lead tin cadmium sulfide (Pb2SnCd2S5) (R3m) by DFT-LDA => V/N 22.5 Å3/atom
Zn3S2Se (P3m1) by DFT (PBEsol) => ρ_calc 4.633 g/cm³, average distance from each atom to its closest neighbor 2.337 Å, cell length a 3.855 Å, c lattice constant 9.450 Å, mean distance d_avg of the 4 nearest atoms from the Zn site 2.362 Å
Ca3AsSb (Pmm2) by vdW-DF-cx => heat of formation -0.96 eV per atom
Sc3Al2InN6 (P-1), P-1 order with 43% unlike pairs by DFT (PBEsol) => computed electronic band gap 1.30 eV
Sb (antimony) (R-3m), initial space group P21/m by MS2 (remark: doubtful: it includes the strain energy of another functional's geometry) => energy relative to the R-3m phase 23.24 meV per atom
CdInAlO4 (Imma), -2.4% biaxial strain in the (001) plane by DFT (PBE) => CBM effective mass 0.22 m_0
ScIrSi3 (I4mm) by DFT (PBE) (remark: without LO-TO splitting) => maximum zone-center phonon frequency (no LO-TO splitting) 443 cm⁻¹
tantalum niobium nitride (TaNb2N3) (P-3m1) by DFT (PBE) => V/N 10.8 Å3/atom